Computed values

* Ca$_{2}$As (No. 139): derived from the RPA on formation and cohesion (on r2SCAN's orbitals) RPA formation energy of the compound per Ca atom -1.56 eV